First-principles data

GGA-PBEsol predicts that the CaPd₂As₂ (100) surface in I4/mmm, no. 139 (6.4 Å slab) has a surface energy σ of 0.9 J/m².

r²SCAN gives the (100) surface of ZrTi4N5 in C2/m (17.5 Å film) (remark: doubtful: it includes the strain energy of another functional's geometry) a surface energy σ of 2.7 J/m².

r2SCAN+rVV10 predicts that the Ni₂Cu₃ (100) surface in C2/m, no. 12 (10.8 Å slab) (remark: doubtful: it includes the strain energy of another functional's geometry) has a surface energy σ of 2.6 J/m².

MACE-MPA-0 (machine-learned potential) predicts that the Pb₂SnSe₃ (112̄0) surface in P3̄m1, no. 164 (8.6 Å slab) has a surface energy σ of 0.2 J/m².

GGA-PBE gives the Pt₃In₂ (0001) surface in P6₃/mmc, no. 194 (13.7 Å slab) (remark: doubtful: it includes the strain energy of another functional's geometry) a surface energy σ of 0.9 J/m².

GGA-PBEsol predicts that the ordered Hf₀.₅Ti₀.₅Ge₀.₅Si₁.₅ (100) surface in C2, no. 5 (6.5 Å slab) has a surface energy σ of 1.9 J/m².

TPSS predicts that the (110) surface of NbP in I41md (7.0 Å film) (remark: doubtful: it includes the strain energy of another functional's geometry) has a surface energy σ of 2.3 J/m².

LDA gives the L12 Fe₃Ge (111) surface (10.5 Å slab) (remark: doubtful: it includes the strain energy of another functional's geometry) a surface energy σ of 2.1 J/m².